Computed values

Within PET-OMat-S (machine-learned potential), a neutral vacant Au site (VAu) in tetra-auricupride (AuCu) (32-atom supercell, Au-rich conditions) is found to have a formation energy of 1.12 eV. Within MACE-MPA-0 (machine-learned potential), a neutral O vacancy (site 3 of 6) in Hf3ZrO8 (space group Pmm2) (24-atom cell, from the pure elements) is found to have a formation energy of 5.89 eV. Within DFT (LDA), a neutral vacant Si site (VSi) (site 3 of 4) in LaSi4Ti3 (space group Pm) (supercell size: 32 atoms, reference: pure elements) is found to have a formation energy of 3.19 eV. Neutral antisite W on the Se sublattice (WSe) (site 2 of 4) in MoSe8W3 (space group Pmm2) (supercell size: 24 atoms, reference: pure elements) was studied in PET-MAD-S 1.6 (machine-learned potential) (remark: doubtful: it includes the strain energy of another functional's geometry), where its formation energy equals 5.22 eV. A neutral Ag-on-Al antisite in AgAl (space group R-3m) (32-atom cell, Ag-rich) was studied in DFT-PBE (remark: doubtful: it includes the strain energy of another functional's geometry), where its formation energy equals -0.12 eV. Within DFT-r2SCAN, a neutral interstitial O atom (O_i) in GeSi5W3 (space group Fmm2) (supercell size: 27 atoms, reference: pure elements) is found to have a formation energy of 1.73 eV. A neutral O vacancy in BeSO4 (space group I-4) (30-atom cell, from the pure elements) was studied in DFT-PBE, where its formation energy equals 3.01 eV. A neutral C vacancy (site 2 of 2) in SnC (space group P63mc) (32-atom cell, Sn-rich) was studied in DFT-PBE (remark: doubtful), where its formation energy equals 1.85 eV. Within rev-vdW-DF2, a neutral vacant Nb site (VNb) (site 2 of 2) in MoNb2S8W (space group Pmm2) (supercell size: 24 atoms, reference: pure elements) is found to have a formation energy of 5.60 eV. Neutral antisite P on the N sublattice (PN) (site 1 of 3) in N3Nb3PTa (space group Pm) (supercell size: 32 atoms, reference: pure elements) was studied in r²SCAN+D3(BJ) (remark: doubtful: it includes the strain energy of another functional's geometry), where its formation energy equals 1.03 eV. A neutral interstitial H atom (H_i) in AlAsGaN (space group P3m1) (supercell size: 36 atoms, reference: pure elements) was studied in PET-MAD-S 1.6 (machine-learned potential), where its formation energy equals 0.01 eV. A neutral In self-interstitial (In_i) in GaIn3O6 (space group R3) (supercell size: 40 atoms, reference: pure elements) was studied in AM05 (remark: doubtful: it includes the strain energy of another functional's geometry), where its formation energy equals 4.51 eV. A neutral S vacancy in CoSbS (space group P213) (24-atom cell, from the pure elements) was studied in revPBE (remark: doubtful: it includes the strain energy of another functional's geometry), where its formation energy equals 2.68 eV. Within DFT-PBE, a neutral vacant Mg site (VMg) in CuMgO3 (space group R-3) (supercell size: 40 atoms, reference: pure elements) is found to have a formation energy of 7.26 eV. Within MACE-MPA-0 (machine-learned potential), neutral antisite Ga on the Al sublattice (GaAl) in CuAu-ordered AlGaN2 (supercell size: 32 atoms, reference: pure elements) is found to have a formation energy of 1.85 eV. A neutral vacant Zr site (VZr) in tetragonal O2Zr (24-atom supercell, O-rich conditions) was studied in SevenNet-l3i5 (machine-learned potential), where its formation energy equals 5.92 eV. Within DFT-PBE, a neutral vacant Si site (VSi) (site 2 of 2) in GePd6Si2 (space group P3) (supercell size: 27 atoms, reference: pure elements) is found to have a formation energy of 2.54 eV. Within DFT-PBEsol, a neutral vacant Cd site (VCd) in CdMg2O4Zn (space group P3m1) (supercell size: 32 atoms, reference: pure elements) is found to have a formation energy of 4.87 eV. A neutral vacant Si site (VSi) in β-CSi (54-atom supercell, Si-rich conditions) was studied in WC (remark: doubtful: it includes the strain energy of another functional's geometry), where its formation energy equals 7.61 eV. A neutral monovacancy (VSi) (site 2 of 2) in R8 Si (referenced to the elemental phases, 32 atoms per supercell, biaxial ε∥ = -1% in (0001)) was studied in TPSS (remark: doubtful: it includes the strain energy of another functional's geometry), where its formation energy equals 2.32 eV. Neutral antisite La on the Cd sublattice (LaCd) in CaCd2La (space group Fm-3m) (supercell size: 32 atoms, reference: pure elements) was studied in WC (remark: doubtful: it includes the strain energy of another functional's geometry), where its formation energy equals 1.37 eV. Neutral antisite Zn on the Ti sublattice (ZnTi) in PdTi2Zn (space group P4/mmm) (referenced to the elemental phases, 32 atoms per supercell, biaxial ε∥ = +2% in (001)) was studied in DFT-PBEsol, where its formation energy equals 0.08 eV. Within r²SCAN+rVV10, a neutral vacant P site (VP) in AsNbPTa (space group Imm2) (supercell size: 36 atoms, reference: pure elements) is found to have a formation energy of 4.78 eV. A neutral Hf-on-Ti antisite (next to 2 N and 4 O) in Hf3Ti3N4O6 (space group Amm2) (48-atom cell, from the pure elements) was studied in r²SCAN+D3(BJ)-ATM (remark: doubtful: it includes the strain energy of another functional's geometry), where its formation energy equals -1.05 eV.